Calculated properties

[r²SCAN] Zr3TiCo2Ge2 (Pm): avg. distance from Zr to its 7 NNs = 2.758 Å, avg. distance from Ti to its 7 NNs = 2.720 Å
[r²SCAN] monoclinic HfSe4Zr (Pc): avg. distance from Zr to its 7 NNs = 2.762 Å, avg. distance from Hf to its 7 NNs = 2.741 Å